With HSE06, we obtain for the (10-11) surface of Ta2Nb5Co6 (R-3m) (12.6 Å film) an average DOS within approximately ±0.2 eV of the Fermi level of 0.780 states/eV per atom.
Calculations on VNi2PO7 (Cm) with r²SCAN+rVV10 yield a largest single-site spin moment (m_max) of 1.699 μ_B.
With PBEsol, we obtain for a neutral I-on-Hf antisite in Cs2HfBrI5 (I4mm) (36-atom cell) a net spin magnetic moment per cell of 1 μ_B and a largest single-site spin moment (m_max) of 0.288 μ_B.
With PBEsol, we obtain for CuRh4 (R-3m) an average DOS within approximately ±0.2 eV of the Fermi level of 1.175 states/eV per atom, a Voigt–Reuss–Hill shear modulus of 139.2 GPa, a Hill Young's modulus E_H of 355.3 GPa, an elastic stiffness c11 of 494.9 GPa, an elastic stiffness c12 of 168.6 GPa and an elastic stiffness c13 of 143.9 GPa.
Calculations on a (001) film of Mg4Y3Cu2 (about 8 Å thick (on the ordered crystal's own axes), with Sc for the outermost Y) with PBEsol yield a work function φ of 3.3 eV.
Calculations on a (110)-oriented Au4Mg5Ge surface (P4/mmm) (9.2 Å film) with r2SCAN yield a surface energy σ of 0.9 J/m².
Calculations on Ir3La2MgGe4 (P-4m2) with HSE06 yield an average DOS within approximately ±0.4 eV of the Fermi level of 0.448 states/eV per atom.
With HSE06, we obtain for the (010) surface of MnFe2Co3 (Cmmm) (12.0 Å film) an average DOS within approximately ±0.2 eV of the Fermi level of 0.322 states/eV per atom, a spin polarization ratio near the Fermi energy of -10.73 % and a largest single-site spin moment (m_max) of 4.189 μ_B.
With PBEsol, we obtain for the (101) surface of Sc2Sb (P4/nmm) (3.7 Å film) a work function φ of 2.6 eV.
With PBEsol, we obtain for a neutral vacancy on the In sublattice (V_In) (site 4 of 5) in ordered In0.625Ga0.375As (Pm) (32-atom cell, from the pure elements) (remark: doubtful) a formation energy of 3.1 eV.
Calculations on the (110) surface of RhCo2Ni2Al5 (P4/mmm) (8.1 Å film) with r2SCAN yield a work function φ of 4.9 eV.
With r²SCAN+SOC, we obtain for a (10-10)-oriented Ru3Nb2Ti surface (P-3m1) (11.4 Å film) a surface energy σ of 2.4 J/m².